Computed values

crystal, symmetry, functional, volume per atom [Å^3/atom]
Au1 Cu1 Fe1 Pt1, I-4m2, DFT (LDA), 13.6